Simulation summary

- orthorhombic hafnium tin oxide HfSnO₄ [Cmmm, orthorhombic]: DFT (PBE) static dielectric constant 18
- Cr2VO4 [Fd-3m]: DFT (PBEsol) lattice constant a 8.369 Å, density 4.961 g/cm³, mean distance to the nearest neighbour 1.972 Å, mean distance from V to its 4 nearest neighbours 1.957 Å
- rhombohedral cobalt platinum nickel silicide CoPt₂NiSi₂ [R3m, rhombohedral], Zn atom occupying a Si lattice site (ZnSi) (next to 1 Co, 3 Ni and 3 Pt), 25% Zn: DFT (r2SCAN) density of states within about 0.4 eV of the Fermi level 0.452 states/eV per atom, spin polarisation near the Fermi level -21.84 %, net spin moment of the cell 2.12 μB, largest spin moment on one atom 1.236 μB
- hexagonal intermetallic ScZn₃ [P6₃/mmc, hexagonal], Hf atom occupying a Sc lattice site (HfSc), 16.7% Hf: DFT (PBEsol) lattice constant a 5.798 Å, lattice constant c 4.305 Å, mean distance from the doped site to its 12 nearest neighbours 2.841 Å, change in volume per atom -0.505 %
- monoclinic Ti₄Ni₄Ge₂PtSi [Pm, monoclinic]: DFT (PBE) density 7.792 g/cm³, mean distance to the nearest neighbour 2.440 Å, lattice constant a 6.293 Å, lattice constant b 3.685 Å, lattice constant c 7.309 Å, β of the conventional cell 92.39 °
- B2AlAsSb2 [P3m1], (11-20) surface, 7.6 Å film: DFT (PBEsol) surface energy 1.0 J/m2
- hexagonal lanthanum ruthenium boride LaRu₃B₂ [P6/mmm, hexagonal], C atom occupying a B lattice site (CB), 1 in 12: DFT (PBE) lattice constant a 5.606 Å, lattice constant c 3.013 Å, mean distance from the doped site to its 6 nearest neighbours 2.155 Å, change in volume per atom -0.354 %
- trigonal intermetallic Pd₂AgSn₂ [P3m1, trigonal]: DFT (PBEsol) (remark: without LO-TO splitting) highest zone-center phonon frequency 204 cm-1